## BiO(IO3) (space group Pca2_1)
r2SCAN+rVV10 shifted to the HSE06 gap results
refractive index na at 589 nm: 2.40
n (E ∥ b, λ = 589 nm): 2.30
nc(589 nm): 2.39

## K3AcNb2O8 (space group P-3m1)
r2SCAN shifted to the HSE06 gap results
refractive index for 589 nm light polarised normal to the c axis: 1.76
nc(589 nm): 1.83

## C12H16O3S (space group P2_1)
r2SCAN+rVV10 shifted to the HSE06 gap results
589 nm refractive index for polarization 9° off the c-axis: 1.68
n (E ∥ b, λ = 589 nm): 1.73
refractive index at 589 nm nearly parallel to a*: 1.81

## C2H6OS (space group P2_1/c)
r2SCAN+rVV10 shifted to the HSE06 gap results
589 nm refractive index for polarization 19° off the c-axis: 1.58
n (E ∥ b, λ = 589 nm): 1.65
refractive index for 589 nm light polarised at an angle of 14° to the a-axis: 1.69

## La6RhO12 (space group R-3)
r2SCAN shifted to the HSE06 gap results
refractive index for 589 nm light polarised normal to the c axis: 3.09
nc(589 nm): 2.43

## BaCa(SeO4)2 (space group R-3)
r2SCAN shifted to the HSE06 gap results
refractive index for 589 nm light polarised normal to the c axis: 1.74
nc(589 nm): 1.72

## C10H10O6 (space group P-1)
r2SCAN+rVV10 shifted to the HSE06 gap results
589 nm refractive index for polarization 21° off the c-axis: 1.51
refractive index for 589 nm light polarised at an angle of 36° to the a-axis: 1.85
principal refractive index at 589 nm (33° from b): 1.88

## C14H16CdN2O6 (space group P2_1/c)
r2SCAN+rVV10 shifted to the HSE06 gap results
n (E ∥ b, λ = 589 nm): 1.63
refractive index for 589 nm light polarised at an angle of 15° to the a-axis: 1.74
589 nm refractive index for polarization 49° off the c-axis: 1.83

## TlCaBrCl2 (space group Cmcm)
r2SCAN shifted to the HSE06 gap with spin–orbit coupling results
refractive index na at 589 nm: 1.98
n (E ∥ b, λ = 589 nm): 2.02
nc(589 nm): 1.96

## CsRbPtH2 (space group R3m)
r2SCAN+rVV10 shifted to the HSE06 gap results
refractive index for 589 nm light polarised normal to the c axis: 2.06
nc(589 nm): 1.90

## Ba2LaZnSe5 (space group Cmc2_1)
r2SCAN+rVV10 shifted to the HSE06 gap results
refractive index na at 589 nm: 2.41
n (E ∥ b, λ = 589 nm): 3.47
nc(589 nm): 2.40

## C6H20Cl4N4 (space group C2/m)
r2SCAN+rVV10 shifted to the HSE06 gap results
589 nm refractive index for polarization 20° off the c-axis: 1.66
refractive index for 589 nm light polarised at an angle of 31° to the a-axis: 1.70
n (E ∥ b, λ = 589 nm): 1.78

## K2Y2PaSe6 (space group C2/m)
r2SCAN+rVV10 shifted to the HSE06 gap results
refractive index at 589 nm normal to the ab plane: 2.16
n (E ∥ b, λ = 589 nm): 2.49
refractive index na at 589 nm: 2.50

## PrH2I (space group R-3m)
r2SCAN+rVV10 shifted to the HSE06 gap results
refractive index for 589 nm light polarised normal to the c axis: 2.62
nc(589 nm): 2.46

## C17H15NO3 (space group P-1)
r2SCAN+rVV10 shifted to the HSE06 gap results
refractive index at 589 nm nearly parallel to a*: 1.72
principal refractive index at 589 nm (31° from b): 1.96
589 nm refractive index for polarization 47° off the c-axis: 2.08

## Rb5NdO4 (space group Pmmn)
r2SCAN+rVV10 shifted to the HSE06 gap results
refractive index na at 589 nm: 1.77
n (E ∥ b, λ = 589 nm): 1.76
nc(589 nm): 1.74